SrMgAg (space group Fmmm) was studied in vdW-DF3-opt2, where its density of states within about 0.4 eV of the Fermi level equals 0.607 states/eV per atom.
A Pb dopant on an Al site in 3R-copper(I) aluminate (1 in 13) was studied in DFT-PBEsol, where its net spin moment of the cell equals 1 μB and its largest spin moment on one atom equals 0.168 μB.
Within HSE12s, a Pt dopant on a Pd site (next to 4 Au, 4 In and 3 Pd) in rhombohedral Au2In2Pd3Sn (space group R3m, No. 160) (8.33% Pt) is found to have a density of states within about 0.4 eV of the Fermi level of 0.276 states/eV per atom.
Measurements on LaGaO3 (orthorhombic perovskite, Pnma) find a band gap of 4.4 eV. Within hybrid DFT (HSE06), rhombohedral lanthanum gallium oxide (space group R-3c, No. 167) is found to have a computed band gap of 5.50 eV.
Within r²SCAN+SOC, FrNaH2 (space group P4/nmm) is found to have a mean electron mass of 0.44 m_e.
a rhombohedral LuO3Y(0001) slab (space group R-3, No. 148) (5.0 Å film) was studied in DFT-PBEsol, where its electron affinity equals 1.25 eV.
A neutral Ga-on-In antisite defect (next to 1 In, 1 S and 2 Se) in monoclinic GaIn3S2Se2 (space group Pm, No. 6) (32-atom cell, from the pure elements) was studied in rVV10, where its defect formation energy equals -0.20 eV.
Within hybrid DFT (HSE06), a Pt dopant on an Ag site in hexagonal AgBaPd (space group P-6m2, No. 187) (1 in 12) is found to have a density of states within about 0.4 eV of the Fermi level of 0.283 states/eV per atom.
a trigonal CrNTa(10-10) slab (space group P31m, No. 157) (13.1 Å film) was studied in r²SCAN+rVV10 (remark: doubtful: the run may have ended in a false, metastable or unconverged electronic or spin state), where its density of states within about 0.2 eV of the Fermi level equals 0.574 states/eV per atom and its spin polarisation near the Fermi level equals 43.84 %.
tetragonal Ag5Al3 (space group I4mm, No. 107) was studied in DFT (LDA), where its density of states within about 0.4 eV of the Fermi level equals 0.260 states/eV per atom.
Within hybrid DFT (HSE06), orthorhombic AlInN4Sc2 (space group Pmm2, No. 25) is found to have a computed widest gap near the Fermi level of 2.266 eV and a computed gap between filled and empty levels of 2.266 eV.
Within DFT (r2SCAN), rhombohedral AlSc4Zn3 (space group R-3m, No. 166) is found to have a lattice constant a of 4.728 Å and a lattice constant c of 23.18 Å.
Within DFT-PBEsol, Ga7AlAsSb7 (space group R3m) is found to have a lattice constant a of 4.289 Å and a lattice constant c of 84.00 Å.
In experiments on Fe (Im-3m), the ordered moment is 2.18 μB (for Fe, spin moment, 3d plus 4s, neutron diffraction). Within DFT-PBEsol, bcc Fe (space group Im-3m) is found to have a density of states within about 0.4 eV of the Fermi level of 0.936 states/eV per atom, a spin polarisation near the Fermi level of 36.71 % and a largest spin moment on one atom of 2.151 μB.
As substituting for Ge (4-fold site) in La2Ni4AgGe3 (space group C222) (1 in 9) was studied in DFT (r2SCAN), where its density of states within about 0.4 eV of the Fermi level equals 0.646 states/eV per atom.
trigonal Co5Pd (space group P-3m1, No. 164) was studied in SevenNet-0 (machine-learned potential), where its energy of formation equals 0.06 eV/atom.
In experiments on BaZrO3 (Pm-3m), the band gap is 5.3 eV (cubic perovskite). cubic BaZrO3 (space group Pm-3m) was studied in WC, where its computed widest gap near the Fermi level equals 3.161 eV and its computed gap between filled and empty levels equals 3.161 eV.
A Bi dopant on a Se site (site 2 of 2) in orthorhombic CdSeTeZn (space group I2_12_12_1, No. 24) (1 in 8) was studied in DFT (r2SCAN) (remark: doubtful), where its net spin moment of the cell equals 0.333 μB and its largest spin moment on one atom equals 0.080 μB.
Within DFT-PBEsol, monoclinic Cu2PdSc8 (space group C2/m, No. 12) is found to have a density of states within about 0.4 eV of the Fermi level of 0.984 states/eV per atom.
Within DFT-PBEsol, tetragonal Al2CaCu2 (space group P4/nmm, No. 129) is found to have a density of states within about 0.4 eV of the Fermi level of 0.467 states/eV per atom.
A neutral K monovacancy in tetragonal FeGeK2Te4 (space group I-42m, No. 121) (32-atom cell) was studied in hybrid DFT (HSE06), where its computed widest gap near the Fermi level equals 0.217 eV, its net spin moment of the cell equals 17 μB and its largest spin moment on one atom equals 3.725 μB.
A Li dopant on an Au site (next to 10 Au and 2 Sn) in zeta′-Au5Sn (1 in 20) was studied in DFT (r2SCAN), where its density of states within about 0.4 eV of the Fermi level equals 0.274 states/eV per atom.
Within r²SCAN+D3(BJ)-ATM, a hexagonal CCaFO3Rb(11-20) slab (space group P-6m2, No. 187) (5.1 Å film) is found to have an electron affinity of 1.13 eV.
Within DFT-PBEsol, rhombohedral AgAu2Zn4 (space group R-3m, No. 166) is found to have a volume of 16.3 Å³/atom.